Simulation summary

CdInPS (R3m) | hybrid DFT (HSE06) | calculated direct band gap 1.562 eV
Sb2SSeTe (P21/m) | evGW0@r2SCAN | calculated direct band gap 0.539 eV
AuBiS$_{2}$ (R$\bar{3}$m) | HISS | calculated direct band gap 2.642 eV
ScGa$_{2}$AlN$_{4}$ (Pmm2), +3% axial strain in the [100] direction | hybrid DFT (HSE06) | calculated direct band gap 3.985 eV
Ba$_{3}$GeO$_{5}$ (P$\bar{4}$3m) | HSE12 | calculated direct band gap 4.300 eV | modulus of rigidity (Hill average) 26.29 GPa | Hill Young's modulus E$_{H}$ 70.90 GPa | elastic tensor component C$_{11}$ 102.5 GPa | elastic tensor component C$_{12}$ 65.66 GPa | elastic tensor component C$_{44}$ 33.36 GPa
Ca2HgF6 (Immm), -2.4% biaxial strain in the (001) plane | GLLB-SC | calculated direct band gap 5.791 eV
Sr$_{2}$CaPbTe$_{4}$ (P2/m) | GW (G0W0@r2SCAN) | calculated direct band gap 3.103 eV
diphosphorus trisulfide (P$_{2}$S$_{3}$) (P2$_{1}$/c), lattice parameters set to As$_{2}$S$_{3}$ values | HISS | calculated direct band gap 3.525 eV
potassium sulfate (K$_{2}$SO$_{4}$) (I4/mmm) | HISS | calculated direct band gap 3.655 eV
LaZrSbO$_{6}$ (P312) | hybrid DFT (HSE06) | calculated direct band gap 5.065 eV
ZrSSe (P3m1), (0001)-plane biaxial strain: +3% | r2SCAN+D3(BJ) | calculated direct band gap 1.389 eV
BeTe (F-43m), +1% uniaxial strain along [001], other dimensions held | DD-RSH-CAM | calculated direct band gap 4.638 eV; vs expt.: unstrained BeTe (zinc blende, F-43m): smallest direct gap = 4.1 eV (300 K, optical reflection)
CuPt-ordered GaAlAs$_{2}$ | evGW0@r2SCAN | calculated direct band gap 2.012 eV
K2RbScI6 (R3), on the lattice of K2RbYI6 | hybrid DFT (HSE06) | calculated direct band gap 3.927 eV
antifluorite lithium oxide, +3% axial strain in the [111] direction | HSE06@PBE | calculated direct band gap 6.905 eV
AlSiTe (R$\bar{3}$m) | r2SCAN+rVV10 | calculated direct band gap 1.563 eV
Ca$_{2}$Cd$_{2}$AsS$_{2}$Cl (Imm2) | WC | calculated direct band gap 0.429 eV
In$_{2}$GaAlP$_{3}$As (Cm), lattice parameters set to In$_{2}$GaAlP$_{3}$Sb values | DFT (LDA) | calculated direct band gap 0.429 eV
AgMg$_{2}$GaO$_{4}$ (I$\bar{4}$2m) | DD-PBE0 | calculated direct band gap 3.829 eV
orthorhombic perovskite potassium niobate, (001)-plane biaxial strain: +2.4% | DFT (PBEsol) | calculated direct band gap 2.742 eV
B3N2P (Imm2), -1.5% biaxial strain in the (100) plane, other dimensions held | hybrid DFT (HSE06) | calculated direct band gap 1.706 eV
Si$_{3}$Ge$_{7}$ (R3m) | B1WC | calculated direct band gap 1.256 eV
Mg$_{6}$GeO$_{8}$ (Fm$\bar{3}$m), pressure: 3 GPa | DFT (r2SCAN) | calculated direct band gap 5.270 eV
Sr2ZnSe2F2 (P-4m2) | DFT (PBEsol) | calculated direct band gap 2.072 eV